Within DFT-r2SCAN, La3Rh4Ga4 in C2/m is found to have an interband ε2 (0.5 eV) of 79, an interband ε2 (0.75 eV) of 61, an interband ε2 (1 eV) of 36, an interband ε2 (1.25 eV) of 30, an interband ε2 (1.5 eV) of 23 and an interband ε2 (2 eV) of 16.

orthorhombic Cu2BaGe2O7 in Pnma, No. 62 was studied in r²SCAN shifted to the HSE06 gap, where its refractive index at 589 nm (along a) equals 1.78, its refractive index at 589 nm (along b) equals 1.84 and its refractive index at 589 nm (along c) equals 1.98.